r²SCAN gives the (11-20) face of ordered ZnSe0.8S0.2 (space group R3m) (Zn5Se4S termination above Zn5Se4S) a mean in-plane tensile surface stress of 0.3 N/m.
r2SCAN+rVV10 with HSE06 band edges predicts that a S interstitial (S_i) in SbPS4 (antimony thiophosphate) (space group P-1) (in the growth that favours it most) has a formation energy in the +2 charge state with the Fermi level at the valence band maximum of -0.44 eV, a formation energy in the +1 charge state with the Fermi level at the valence band maximum of 0.26 eV, a formation energy in the 0 charge state with the Fermi level at the valence band maximum of 0.98 eV, a formation energy in the -1 charge state with the Fermi level at the valence band maximum of 3.17 eV and a formation energy in the -2 charge state with the Fermi level at the valence band maximum of 4.59 eV.
r2SCAN+rVV10 with HSE06 band edges gives a Se interstitial (Se_i) in antifluorite disodium selenide (remark: further charges may be stable) a (0/2+) level relative to the valence band maximum of 0.40 eV, a (0/2+) level's depth below the conduction band minimum of 2.64 eV, a (-/0) level relative to the valence band maximum of 2.34 eV, a (-/0) level's depth below the conduction band minimum of 0.71 eV, a (2-/-) level relative to the valence band maximum of 2.52 eV and a (2-/-) level's depth below the conduction band minimum of 0.52 eV.
HSE06 predicts that a random alloy of GaSe0.75S0.25 (space group P63/mmc) has an energy separation between the VBM and the lowest conduction band at the K point of 2.25 eV.
r²SCAN predicts that Co8CuHf3 (space group R3m) has a calculated energy gap including spin-orbit interaction of 0.00 eV.
r²SCAN gives the (110) face of ordered W0.5Mo0.5 (space group Fd-3m) (WMo termination above WMo) a specific surface energy of 3.3 J/m2.
r2SCAN with HSE06 band edges gives a N vacancy (VN) in N3NbSr2 (space group C2/c) (site 8f at 0.17 0.34 0.37, in the growth that favours it most) (remark: further charges may be stable) a formation energy in the +3 charge state with the Fermi level at the valence band maximum of -2.74 eV, a formation energy in the +2 charge state with the Fermi level at the valence band maximum of -2.64 eV, a formation energy in the +1 charge state with the Fermi level at the valence band maximum of -1.47 eV and a formation energy in the 0 charge state with the Fermi level at the valence band maximum of 1.01 eV.
r²SCAN predicts that the (101) face of Ge2MgSrZn (space group I-4m2) (half a plane of Sr termination above Mg and, on the other side, half a plane of Sr termination above Zn) has an average surface formation energy of 0.84 J/m2 and an isotropic part of the mean tensile surface stress of 0.5 N/m.
r2SCAN with HSE06 band edges predicts that a Sn atom occupying a Bi lattice site (SnBi) in sillenite-type Bi12GeO20 (in the growth that favours it most) has an E_form (EF at midgap) of 1.33 eV.
r2SCAN+rVV10 with HSE06 band edges gives a Si atom occupying a Sb lattice site (SiSb) in CuS3Sb (space group R-3) (in the growth that favours it most) (remark: further charges may be stable) a formation energy in the +1 charge state with the Fermi level at the valence band maximum of 1.44 eV and a formation energy in the -1 charge state with the Fermi level at the valence band maximum of 1.75 eV.
r2SCAN with HSE06 band edges predicts that an As atom occupying a S lattice site (AsS) in AgCu2PS4 (space group I-42m) has a zero-phonon energy for hole capture at a centre of charge -1 of 1.32 eV, a relaxation energy E_rel (hole capture, initial charge -1) of 0.13 eV, a ⟨ħω⟩ (h⁺ capture, initial q = -1) of 41 meV, a lower-bound Huang-Rhys factor for capture of a hole by the defect with charge -1 of 3.1, a classical activation energy for non-radiative capture of a hole by the defect with charge -1 of 2.77 eV and a peak photon energy emitted if hole capture by the -1 charge state is radiative of 1.19 eV.
HSE06 gives the (111) surface of NdHO (space group P4/nmm) (ending in H2O2 over 4 Nd, from the bulk band edges) (remark: 4f levels left out) a valence band maximum below the vacuum level of 4.6 eV.
r²SCAN predicts that the (001) face of α-cristobalite silicon(IV) oxide (space group P4_12_12) (O termination above Si, from the bulk band edges) has a valence band maximum below the vacuum level of 9.9 eV. In the lab, SiO2 (amorphous) shows an ionisation energy of 9.4 eV.
r2SCAN+rVV10 with HSE06 band edges gives Zn on Cu's site in AgCuZnSnSe4 (space group I-4) (in the growth that favours it most) an E_form (EF at midgap) of 0.25 eV.
r2SCAN with HSE06 band edges gives the Cr interstitial (Cr_i) in Pb2ZrTiO6 (lead zirconate titanate 50/50) (space group R3m) (remark: further charges may be stable) a (2+/3+) level relative to the valence band maximum of 1.93 eV and a (2+/3+) level's depth below the conduction band minimum of 1.96 eV.
r2SCAN+rVV10 gives the (110) surface of Bi (space group C2/m) (ending in Bi over Bi) a work function φ of 4.1 eV. Experimentally, Bi (rhombohedral, R-3m) has a work function of 4.34 eV.